Calculated properties

- monoclinic hafnium dioxide, Cuᵢ–Sn(Hf) pair, defect charge of +3: r²SCAN Bader effective charge of an individual Hf atom at a distance of 2.7 Å from the defect center 2.67 e, Bader effective charge of an individual O atom at a distance of 3.0 Å from the defect center -1.16 e, q_Bader(O) for one atom 3.1 Å from the defect center (lower of 2 distinct values at this distance) -1.36 e, net Bader charge of one oxygen atom located 3.1 Å from the center of the defect, for the higher-valued of 2 kinds of site there -1.28 e, Bader effective charge of an individual O atom at a distance of 3.4 Å from the defect center -1.36 e, Bader effective charge of an individual O atom at a distance of 3.5 Å from the defect center -1.34 e
- monoclinic zirconium oxide, Ga(Zr)–Cl(O) pair, charge -1, spin 1/2, on the O site with 3 Zr at a mean 2.09 Å, about C1 symmetry, nucleus: Zr with 7 O at 2.07 to 2.27 Å, 3.18 Å from the atom with the most spin: HSE (remark: this charge is never the stable one) local spin population from Voronoi analysis 0.173 electrons, s-projected spin magnetization within the atom's PAW sphere 0.012 electrons, Np↑ − Np↓ in the atom's PAW sphere 0.001 electrons, atomic d spin population ρd (PAW sphere) 0.120 electrons, f-orbital spin population in the atom's PAW sphere 0.001 electrons